Simulation summary

Formula & Case & Method & Remark & Adsorption energy (negative if bound) [eV] & Change in adsorption energy from the clean surface (positive if weaker) [eV] \\
\hline
Cu(hfac)2 adsorbed on Al-terminated θ-CuAl2(001) precovered with 21.9 Cu per nm² & 1.83 nm² cell, hfac: hexafluoroacetylacetonate & rev-vdW-DF2 & this method missed its lab check on clean surfaces; the surface itself rearranges; the layer rearranges into a lower form than its reference; it may split as it lands; the layer is metastable & -3.24 & 2.92 \\